Calculated properties

| compound | space group | theory | remark | formation energy referenced to the Fm-3m phases of Cs2PbGeI6 and Cs2PbGeBr6 [meV atom⁻¹] |
|---|---|---|---|---|
| Br4Cs2GeI2Pb | I4/mmm | GGA-PBE | doubtful: it includes the strain energy of another functional's geometry | 2.893 |